DFT results

[CCSD(T)//ωB97X-D3(BJ)] gaseous SeH(NEtMe), name: (ethylmethylamido)hydridoselenium (remark: not checked against measurements; the ion is at best metastable): AIE = 7.66 eV
[ωB97M-V//ωB97X-D3(BJ)] gaseous CH3CHNC(CH3)NHCH(CH3)2 (remark: not checked against measurements): AIE = 5.17 eV
[ωB97M-V//ωB97X-D3(BJ)] gaseous GeClBr, name: bromochlorogermylene (remark: not checked against measurements): AIE = 9.86 eV, vertical first electron affinity = 1.25 eV, adiabatic electron affinity E_ea = 1.52 eV, anion VDE = 1.72 eV
[ωB97M-V//ωB97X-D3(BJ)] gaseous (CH3)3CC(O)CHC(OH)C(CH2)(CH3)2 (remark: not checked against measurements): first adiabatic ionization energy (cation relaxes to a rearranged structure) = 5.13 eV
[ωB97M-V//ωB97X-D3(BJ)] gaseous W(CO)(NO), name: carbonyl(nitrosyl)tungsten (remark: not checked against measurements; a ground state's spin is unsure; spin-contaminated): AIE = 7.20 eV
[ωB97M-V//ωB97X-D3(BJ)] gaseous MnMe2, name: dimethylmanganese (remark: not checked against measurements): AIE = 7.77 eV, vertical first electron affinity = 0.56 eV, adiabatic electron affinity E_ea = 0.61 eV, anion VDE = 0.56 eV
[ωB97M-V//ωB97X-D3(BJ)] gaseous AlHI, name: hydridoiodoaluminium: AIE = 7.04 eV
[CCSD(T)//ωB97X-D3(BJ)] gaseous CCl2Br, name: bromodichloromethyl radical: AIE = 7.98 eV
[ωB97M-V//ωB97X-D3(BJ)] gaseous WF4(NHtBu), name: (tert-butylamido)tetrafluorotungsten (remark: not checked against measurements): AIE = 7.96 eV
[r²SCAN-D4//ωB97X-D3(BJ)] gaseous NCl2Br, name: bromodichloroamine (remark: not checked against measurements): AIE = 9.23 eV, vertical first electron affinity = 1.57 eV, EA (adiabatic, highly elongated anion geometry) = 2.87 eV, vertical detachment energy of the anion (strongly elongated geometry) = 3.45 eV
[ωB97M-V//ωB97X-D3(BJ)] gaseous Mo(CO)(CNMe), name: carbonyl(methyl isocyanide)molybdenum (remark: not checked against measurements; a ground state's spin is unsure): AIE = 5.39 eV
[B2GP-PLYP-D3(BJ)//ωB97X-D3(BJ)] gaseous ZrO2, name: zirconium dioxide (remark: this method's mean absolute error is over its lab check's limit): AIE = 9.17 eV
[CCSD(T)//ωB97X-D3(BJ)] gaseous RuI3, name: ruthenium triiodide (remark: not checked against measurements; a ground state's spin is unsure): AIE = 8.41 eV
[ωB97M-V//ωB97X-D3(BJ)] gaseous PH(NCO), name: hydrido(isocyanato)phosphorus (remark: not checked against measurements): AIE = 8.43 eV
[ωB97M-V//ωB97X-D3(BJ)] gaseous Y, name: yttrium atom (remark: not checked against measurements; an atom's spin-orbit lowering may be too small; a ground state's spin is unsure; spin-contaminated): AIE = 6.17 eV
[B2GP-PLYP-D3(BJ)//ωB97X-D3(BJ)] gaseous VOBr3, name: tribromooxovanadium (remark: not checked against measurements): AIE = 10.53 eV, vertical first electron affinity = 2.29 eV, adiabatic electron affinity E_ea = 2.85 eV, anion VDE = 3.04 eV
[B2GP-PLYP-D3(BJ)//ωB97X-D3(BJ)] gaseous Cr(CO)3, name: tricarbonylchromium (remark: this method's mean absolute error is over its lab check's limit; a ground state's spin is unsure): AIE = 5.77 eV
[B2GP-PLYP-D3(BJ)//ωB97X-D3(BJ)] gaseous CH2C≡CH, name: propargyl radical: AIE = 8.59 eV, adiabatic electron affinity E_ea = 0.87 eV
[PBE0-D3(BJ)//ωB97X-D3(BJ)] gaseous ZrCl4, name: zirconium tetrachloride (remark: not checked against measurements): AIE = 11.11 eV, vertical first electron affinity = 1.06 eV, adiabatic electron affinity E_ea = 1.58 eV, anion VDE = 2.23 eV
[B2GP-PLYP-D3(BJ)//ωB97X-D3(BJ)] gaseous NiOI, name: iodooxonickel (remark: not checked against measurements; an electronic state is unsure; lacks the spin-orbit correction): first adiabatic ionization energy (cation relaxes to a rearranged structure) = 9.26 eV
[ωB97M-V//ωB97X-D3(BJ)] gaseous CH3NCCHC(O)CH3 (remark: not checked against measurements): AIE = 8.07 eV
[r²SCAN-D4//ωB97X-D3(BJ)] gaseous ZnMe(nBu), name: butyl(methyl)zinc (remark: not checked against measurements): AIE = 8.02 eV
[r²SCAN-D4//ωB97X-D3(BJ)] gaseous AlCl2(NEt2), name: dichloro(diethylamido)aluminium (remark: not checked against measurements): AIE = 7.82 eV, adiabatic electron affinity E_ea = 0.84 eV, anion VDE = 1.88 eV
[ωB97M-V//ωB97X-D3(BJ)] gaseous GeCl3(OiPr), name: trichloro(isopropoxy)germane (remark: not checked against measurements; the ion is at best metastable): AIE = 9.85 eV